- 2H-SiC (space group P63mc), -0.5% uniaxial strain along [0001]: PET-OMAD-S (machine-learned potential) ΔE vs. the undeformed cell 0.442 meV/atom, uniaxial stress (+ tensile, − compressive) -2.759 GPa
- Sr2NbTiO6 (space group P4/mmm, no. 123), -1% uniaxial deformation along [001]: PET-OMAD-S (machine-learned potential) ΔE vs. the undeformed cell 1.298 meV/atom, uniaxial stress (+ tensile, − compressive) -3.343 GPa
- Rb2CdHfSe4 (space group P-6m2, no. 187), under biaxial strain of +1.5% in the (0001) plane: PBE ΔE vs. the undeformed cell 2.894 meV/atom, mean biaxial stress (tension positive) 0.856 GPa
- Ga2AlN3 (space group Cm, no. 8), under biaxial strain of -4.5% in the (100) plane: PET-OMAD-S (machine-learned potential) ΔE vs. the undeformed cell 50.70 meV/atom, mean biaxial stress (tension positive) -16.97 GPa
- ZrWTi2C4 (space group R-3m, no. 166), (0001) biaxial strain, ε∥ = +3%, ε⊥ = 0: MACE-MPA-0 (machine-learned potential) ΔE vs. the undeformed cell 34.18 meV/atom, mean biaxial stress (tension positive) 15.58 GPa
- ordered Sn0.5Si0.5Se2 (space group C2, no. 5), under biaxial strain of -4.5% in the (010) plane: PBE ΔE vs. the undeformed cell 10.16 meV/atom, mean biaxial stress (tension positive) -1.111 GPa
- In3PAs2 (space group P3m1, no. 156), uniaxially strained by +2% along [0001], zero transverse strain: GFN1-xTB (tight binding) ΔE vs. the undeformed cell 3.062 meV/atom, uniaxial stress (+ tensile, − compressive) 1.782 GPa
- Fe5Co4Pd (space group P4/m), -1.6% uniaxial strain along [110]: EAM (force field) ΔE vs. the undeformed cell 0.978 meV/atom, uniaxial stress (+ tensile, − compressive) -1.654 GPa
- ordered TiSi0.5Ge0.5 (space group P21/m, no. 11), under biaxial strain of -0.5% in the (001) plane: PET-OMat-S (machine-learned potential) ΔE vs. the undeformed cell 0.584 meV/atom, mean biaxial stress (tension positive) -1.187 GPa
- Co3Au3Sn2 (space group Amm2), -3% uniaxial strain along [100], other dimensions held: MACE-MPA-0 (machine-learned potential) ΔE vs. the undeformed cell 8.275 meV/atom, uniaxial stress (+ tensile, − compressive) -5.397 GPa
- Ti3VSi4 (space group Pmmm, no. 47), -1.2% uniaxial deformation along [100]: PET-OMat-S (machine-learned potential) ΔE vs. the undeformed cell 0.920 meV/atom, uniaxial stress (+ tensile, − compressive) -1.762 GPa
- Al4HfZrC5 (space group R3m, no. 160), under biaxial strain of -2.4% in the (0001) plane: PET-OMat-S (machine-learned potential) ΔE vs. the undeformed cell 20.60 meV/atom, mean biaxial stress (tension positive) -11.91 GPa
- CoNiCu2 (space group Imm2, no. 44), uniaxially strained by +3% along [001], zero transverse strain: EAM (force field) ΔE vs. the undeformed cell 6.864 meV/atom, uniaxial stress (+ tensile, − compressive) 5.973 GPa
- SnSi2Ge3 (space group I-4m2), -1.5% biaxial strain in the (001) plane: GFN1-xTB (tight binding) ΔE vs. the undeformed cell 3.498 meV/atom, mean biaxial stress (tension positive) -1.541 GPa
- ordered Mg0.5Zn0.5Se (space group P3m1, no. 156), under biaxial strain of -1.6% in the (0001) plane: PET-OMAD-S+D3(BJ) (machine-learned potential) ΔE vs. the undeformed cell 3.761 meV/atom, mean biaxial stress (tension positive) -1.648 GPa
- ordered Sn0.5Ge0.25Si0.25 (space group R3m, no. 160), under biaxial strain of +2.4% in the (0001) plane: PBE ΔE vs. the undeformed cell 10.89 meV/atom, mean biaxial stress (tension positive) 2.425 GPa
- MgInAlO4 (space group Imma, no. 74), under biaxial strain of -2.25% in the (001) plane: MACE-MPA-0 (machine-learned potential) ΔE vs. the undeformed cell 8.021 meV/atom, mean biaxial stress (tension positive) -5.070 GPa
- Hf5ZrN6 (space group P-6m2), -3.6% biaxial strain in the (11-20) plane, other dimensions held: MACE-MPA-0 (machine-learned potential) ΔE vs. the undeformed cell 69.03 meV/atom, mean biaxial stress (tension positive) -28.69 GPa
- CuAu-ordered Ga0.5Al0.5As, under biaxial strain of -2% in the (001) plane: PET-OMat-S (machine-learned potential) ΔE vs. the undeformed cell 6.395 meV/atom, mean biaxial stress (tension positive) -2.212 GPa
- Na6SnWO8 (space group P2, no. 3), (001) biaxial strain, ε∥ = +2.4%, ε⊥ = 0: PBEsol ΔE vs. the undeformed cell 7.798 meV/atom, mean biaxial stress (tension positive) 3.978 GPa
- rhombohedral BaTiO3, under biaxial strain of -2.4% in the (0001) plane: PET-OMat-S+D3(BJ) (machine-learned potential) ΔE vs. the undeformed cell 15.56 meV/atom, mean biaxial stress (tension positive) -8.375 GPa
- ordered CuIn0.5Al0.5O2 (space group C2/m, no. 12), under biaxial strain of +0.5% in the (010) plane: PBEsol ΔE vs. the undeformed cell 0.579 meV/atom, mean biaxial stress (tension positive) 1.786 GPa
- Hf2VN3 (space group P-3m1, no. 164), (11-20) biaxial strain, ε∥ = +2.4%, ε⊥ = 0: MACE-MPA-0 (machine-learned potential) ΔE vs. the undeformed cell 21.27 meV/atom, mean biaxial stress (tension positive) 12.34 GPa
- IrCu3Al8 (space group C222), -1.5% biaxial strain in the (010) plane: PBE (remark: doubtful) ΔE vs. the undeformed cell 4.842 meV/atom